At the PBEsol level, a neutral Ge vacancy (site 1 of 3) in SnGe3O8 (space group P2) (24-atom cell) shows a total magnetic moment per cell of 4 μ_B and a maximum atom-resolved spin moment of 0.348 μ_B. According to PBE, Si substituting for N in Al4AsN3 (space group P-43m) (1 in 12) (remark: doubtful) has a total magnetic moment per cell of 0.259 μ_B and a maximum atom-resolved spin moment of 0.017 μ_B. According to LDA, Pb_{Ga} (site 2 of 3) in Ga₆AsN₅ (space group P31m, No. 157) (1 in 18) (remark: doubtful) has a total magnetic moment per cell of 0.926 μ_B. According to revTPSS, Se_{Cl} in YOCl (space group P4/nmm, No. 129) (under -1.5% of biaxial strain in the (001) plane, 1 in 8) has a total magnetic moment per cell of 1 μ_B and a maximum atom-resolved spin moment of 0.426 μ_B. According to PBE, V_{N}⁰ (site 3 of 8) in GeSi₂N₄ (space group Pm, No. 6) (28-atom cell) (remark: doubtful) has a total magnetic moment per cell of 0.500 μ_B and a maximum atom-resolved spin moment of 0.077 μ_B. According to PBE+U, Bi_{Sn} in Mn₂ZrSnO₆ (space group R3, No. 146) (1 in 4) has a total magnetic moment per cell of 1 μ_B and a maximum atom-resolved spin moment of 4.620 μ_B. According to r2SCAN+D3(BJ), Al substituting for Mg in MgZnCl4 (space group P-4m2) (1 in 4) has a total magnetic moment per cell of 0.999 μ_B and a maximum atom-resolved spin moment of 0.273 μ_B. According to LDA, V_{Ge}⁰ (site 1 of 3) in Ge₃Si₃N₈ (space group Pm, No. 6) (28-atom cell) (remark: doubtful: the moment doesn't fit the electron count, so bands are partly filled on this k-mesh) has a total magnetic moment per cell of 3.758 μ_B and a maximum atom-resolved spin moment of 0.340 μ_B. According to PBEsol, a neutral Co vacancy (site 3 of 4) in TiTa2NbCo8 (space group P3m1) (36-atom cell) (remark: doubtful) has a total magnetic moment per cell of 7.649 μ_B. According to revPBE, V_{Al}⁰ in ScGa₂AlN₄ (space group P3m1, No. 156) (32-atom cell) (remark: doubtful: the moment doesn't fit the electron count, so bands are partly filled on this k-mesh) has a total magnetic moment per cell of 2.8 μ_B and a maximum atom-resolved spin moment of 0.509 μ_B. According to PBE, Se_{Bi}⁰ in Bi₂O₂Se (space group I4/mmm, No. 139) (25-atom cell) (remark: doubtful) has a total magnetic moment per cell of 0.407 μ_B and a maximum atom-resolved spin moment of 0.100 μ_B. At the PBE level, Bi_{Cd} (site 2 of 2) in CdAlGaS₄ (space group P2, No. 3) (1 in 4) (remark: doubtful) shows a total magnetic moment per cell of 0.184 μ_B and a maximum atom-resolved spin moment of 0.063 μ_B. According to optB88-vdW, Hᵢ⁰ in Na₅Cl₄Br (space group R3̄m, No. 166) (30-atom cell) has a total magnetic moment per cell of 1 μ_B and a maximum atom-resolved spin moment of 0.307 μ_B. According to vdW-DF, V_{N}⁰ (next to 6 Sc) in Sc₃InN₄ (space group P4/mmm, No. 123) (32-atom cell) (remark: doubtful) has a total magnetic moment per cell of 0.371 μ_B and a maximum atom-resolved spin moment of 0.052 μ_B. At the PBE level, Bi_{Te} in Mg₂STe (space group Cm, No. 8) (under +2.4% of biaxial strain in the (11-20) plane (on the ordered crystal's own axes), 1 in 8) shows a total magnetic moment per cell of 0.997 μ_B and a maximum atom-resolved spin moment of 0.294 μ_B. According to optB88-vdW, Si substituting for N (site 2 of 7) in In5GaAlN7 (space group Cm) (1 in 21) (remark: doubtful: the moment doesn't fit the electron count, so bands are partly filled on this k-mesh) has a total magnetic moment per cell of 0.625 μ_B and a maximum atom-resolved spin moment of 0.210 μ_B. At the PBE level, v_{Bi}⁰ (site 3 of 3) in Bi₃V₃N₈ (space group Pm, No. 6) (28-atom cell) (remark: doubtful: the moment doesn't fit the electron count, so bands are partly filled on this k-mesh) shows a total magnetic moment per cell of 2.332 μ_B and a maximum atom-resolved spin moment of 0.547 μ_B. At the LDA level, V_{N}⁰ in alpha-Li₃N (32-atom cell) (remark: doubtful) shows a total magnetic moment per cell of 0.157 μ_B and a maximum atom-resolved spin moment of 0.009 μ_B. At the PBE level, V_{Al}⁰ in Al₂PAs (space group P4̄m2, No. 115) (32-atom cell) (remark: doubtful: the moment doesn't fit the electron count, so bands are partly filled on this k-mesh) shows a total magnetic moment per cell of 1.667 μ_B and a maximum atom-resolved spin moment of 0.135 μ_B. At the r2SCAN level, Mg substituting for Li (site 2 of 3) in Li6O2ClBr (space group P4/mmm) (1 in 18) shows a total magnetic moment per cell of 1 μ_B. According to PBE+U, Cl_{O} (site 3 of 4) in HfTi₃O₈ (space group P2/m, No. 10) (6.25% Cl) has a total magnetic moment per cell of 1 μ_B and a maximum atom-resolved spin moment of 0.462 μ_B. At the r2SCAN level, a neutral Li interstitial in AgI (space group I-4m2) (under +3% of biaxial strain in the (001) plane, 32-atom cell) (remark: doubtful: the moment doesn't fit the electron count, so bands are partly filled on this k-mesh) shows a total magnetic moment per cell of 0.750 μ_B and a maximum atom-resolved spin moment of 0.130 μ_B. According to LDA, Ti substituting for Y in YAlO3 (space group R32) (25% Ti) has a total magnetic moment per cell of 1 μ_B and a maximum atom-resolved spin moment of 0.667 μ_B. At the PBE level, V_{K}⁰ (9-fold site) in K₃P (space group P6₃/mmc, No. 194) (24-atom cell) (remark: doubtful) shows a total magnetic moment per cell of 0.999 μ_B.